At the r2SCAN+D3(BJ) level, a sheet of SnPtO4 (C2/m) (1 layer) shows a valence band maximum below the vacuum level of 7.69 eV.
At the HISS level, Ge3Se2Te(010) (P21/m) (thickness t = 4.0 Å) shows a valence band maximum below the vacuum level of 5.67 eV.
At the DFT-HSE06 level, Sc4GeTe4(110) (C2/m) (thickness t = 3.8 Å) shows a valence band maximum below the vacuum level of 4.92 eV.
At the DFT (LDA) level, a (11-20) surface slab of magnesium mercury iodide (MgHgI2) (roughly 8 angstroms thick, using the ordered phase's crystallographic axes, outermost iodine atoms replaced by bromine) shows a valence band maximum below the vacuum level of 5.30 eV.
According to TPSS, the (001) face of cesium magnesium chloride (Cs2MgCl4) (I4/mmm) (thickness t = 8.4 Å) has a valence band maximum below the vacuum level of 5.71 eV.
At the DFT-PBEsol level, the (110) surface of NaAgC2 (P4/mmm) (15.8 Å film) shows a valence band maximum below the vacuum level of 5.18 eV.
According to r2SCAN+D3(BJ)+SOC, an isolated sheet of RhSbS3 (P21/m) (number of layers: 1) has a valence band maximum below the vacuum level of 5.18 eV.
According to r2SCAN+D3(BJ), an isolated sheet of copper zirconium sulfide (Cu2ZrS3) (P21/m) (2 monolayers) (remark: doubtful: the cells may differ in a second way, such as a distortion that only some of them made, so their differences needn't come from the stated change) has a valence band maximum below the vacuum level of 5.27 eV.